Computed values

the reaction Ru(acac)(CO)2* → Ru(acac)(CO)* + CO* on Ru(10-11) (acac: acetylacetonate) was studied in RPBE//rev-vdW-DF2 (remark: this method puts whole depositions too far uphill), where its reaction energy with each species adsorbed separately equals -0.16 eV. the reaction CH2CHCH(CH2)O* → CH2CHCHCH2* + O* on Mo(110) was studied in rev-vdW-DF2 (remark: not checked against measurements), where its reaction energy with each species adsorbed separately equals -1.90 eV.